Computed values

NiRh4Al3 [P4/mmm], (100) surface, ending in Rh2Al2 over NiRh2Al and, on the other side, ending in NiRh2Al over Rh2Al2 / r2SCAN / mean E_surf: 2.17 J m⁻² / half the trace of the mean surface stress tensor (tensile positive): 3.2 N/m
orthorhombic Au6ScY (100) [Pmm2], top layer ScAu3, then YAu3 and, on the other side, top layer YAu3, then ScAu3 / r2SCAN / mean E_surf: 1.10 J m⁻² / half the trace of the mean surface stress tensor (tensile positive): 1.9 N/m
orthorhombic CeNi4Si (010) [Cmmm], top layer CeSi, then Ni and, on the other side, top layer Ni, then 2 Ni / r2SCAN / mean E_surf: 1.82 J m⁻² / half the trace of the mean surface stress tensor (tensile positive): 1.1 N/m
cubic Al20LaTi2 (100) [Fd-3m], top layer La (out of LaAl4), then 4 Al and, on the other side, top layer 2 Al, then 4 Al (out of LaAl4) and 2 Al / r2SCAN / mean E_surf: 1.32 J m⁻² / half the trace of the mean surface stress tensor (tensile positive): 2.0 N/m
trigonal CuPtSn2 (10-11) [P-3m1], top layer Pt, then Sn and, on the other side, top layer Sn, then Cu / r2SCAN / mean E_surf: 1.23 J m⁻² / half the trace of the mean surface stress tensor (tensile positive): 0.6 N/m
tetragonal Nb5O9Sr2 (101) [P4/mmm], top layer a half-occupied layer of O, then Nb2O2, 2 O and SrNbO and, on the other side, top layer a half-occupied layer of O, then SrNbO, NbO, SrNbO, 2 O and Nb2O2 / r2SCAN / mean E_surf: 1.61 J m⁻² / half the trace of the mean surface stress tensor (tensile positive): 2.2 N/m
cubic AlFe2Si (111) [Pm-3m], top layer Fe, then AlSi3 and, on the other side, top layer 3 Fe, then Al3Si / r2SCAN / mean E_surf: 1.89 J m⁻² / half the trace of the mean surface stress tensor (tensile positive): 0.6 N/m
rhombohedral GeLa8S4Se3 (0001) [R-3m], top layer a half-occupied layer of S, then 4 La / r2SCAN+rVV10 / mean E_surf: 1.34 J m⁻² / half the trace of the mean surface stress tensor (tensile positive): -0.1 N/m
chalcopyrite MgSb2Sn (101), top layer a half-occupied layer of Sb, then Mg, Sb and Sn / r2SCAN+rVV10 / mean E_surf: 0.63 J m⁻² / offset of the empty surface band minimum below the bulk CBM: 0.44 eV / half the trace of the mean surface stress tensor (tensile positive): 1.6 N/m
orthorhombic La4SSe3 (110) [Cmmm], top layer SeS, then 2 La and, on the other side, top layer 2 La, then 2 Se / r2SCAN+rVV10 / mean E_surf: 1.41 J m⁻² / half the trace of the mean surface stress tensor (tensile positive): -0.2 N/m
orthorhombic NaO12P3V3 (101) [Ima2], top layer V, then O and, on the other side, top layer O, then V and 2 O / r2SCAN / mean E_surf: 0.91 J m⁻² / half the trace of the mean surface stress tensor (tensile positive): -0.1 N/m
melilite-type strontium zinc silicate (110), top layer Sr, then 2 O and, on the other side, top layer SiO, then 2 O / r2SCAN / mean E_surf: 1.20 J m⁻² / offset of occupied surface levels above the VB edge: 0.23 eV / offset of the empty surface band minimum below the bulk CBM: 0.61 eV / half the trace of the mean surface stress tensor (tensile positive): -0.4 N/m
hexagonal Fe2W (0001) [P6_3/mmc], top layer W, then Fe and, on the other side, top layer 3 Fe, then W / r2SCAN / mean E_surf: 2.96 J m⁻² / half the trace of the mean surface stress tensor (tensile positive): 2.7 N/m
monoclinic Co3RhZr4 (100) [Pm], top layer Zr, then Co and, on the other side, top layer ZrCo, then Co / r2SCAN / mean E_surf: 1.92 J m⁻² / half the trace of the mean surface stress tensor (tensile positive): 2.0 N/m
monoclinic BiIrO6Sr2 (001) [P2_1/c], top layer O, then 2 Sr and, on the other side, top layer 2 O, then BiIr / r2SCAN / mean E_surf: 0.94 J m⁻² / half the trace of the mean surface stress tensor (tensile positive): 0.4 N/m
Ba3CaIr2O9 [P-3m1], (10-10) surface, ending in half a plane of BaCaO over 2 O / r2SCAN / mean E_surf: 1.28 J m⁻² / half the trace of the mean surface stress tensor (tensile positive): 0.8 N/m
cubic AlRhRuZr (111) [F-43m], top layer a half-occupied layer of Rh, then Al and, on the other side, top layer a half-occupied layer of Rh, then Zr / r2SCAN / mean E_surf: 2.74 J m⁻² / half the trace of the mean surface stress tensor (tensile positive): 2.7 N/m
hexagonal AuInTb (11-21) [P-62m], top layer AuIn, then Tb and, on the other side, top layer 2 Au, then 2 Tb / r2SCAN / mean E_surf: 1.10 J m⁻² / half the trace of the mean surface stress tensor (tensile positive): 1.3 N/m
Cu2CdSnSe3S [Cm], (110) surface, ending in half a plane of Se over Cd and, on the other side, ending in half a plane of Se over Cu / r2SCAN / mean E_surf: 0.60 J m⁻² / half the trace of the mean surface stress tensor (tensile positive): 0.3 N/m
orthorhombic GeNbNi (100) [Pnma], top layer a half-occupied layer of Nb, then Nb and, on the other side, top layer a half-occupied layer of Nb, then Ni / r2SCAN / mean E_surf: 2.50 J m⁻² / half the trace of the mean surface stress tensor (tensile positive): 0.0 N/m
orthorhombic CMg2Y4 (001) [Cmmm], top layer YMg2, then Y3C and, on the other side, top layer Y3C, then YMg2 / r2SCAN / mean E_surf: 1.01 J m⁻² / half the trace of the mean surface stress tensor (tensile positive): 0.2 N/m
stannite Cu2CdSnSe4 [I-42m], (110) surface, ending in Cu2Se2 over CdSnSe2 and, on the other side, ending in CdSnSe2 over Cu2Se2 / r2SCAN / mean E_surf: 0.44 J m⁻² / half the trace of the mean surface stress tensor (tensile positive): 0.5 N/m
orthorhombic CeSe3Yb (001) [Cmcm], top layer CeSe, then Se and, on the other side, top layer Se, then Yb / r2SCAN+rVV10 / mean E_surf: 0.85 J m⁻² / half the trace of the mean surface stress tensor (tensile positive): -0.8 N/m
triclinic BaCu2S3SeSn (110) [P1], top layer S, then S and Cu and, on the other side, top layer SeS, then Cu / r2SCAN+rVV10 / mean E_surf: 0.40 J m⁻² / half the trace of the mean surface stress tensor (tensile positive): 0.5 N/m